Computed values

At the r2SCAN meta-GGA level, rhombohedral Mg2TiSiO6 in R3 shows a calculated E_g^dir of 3.97 eV.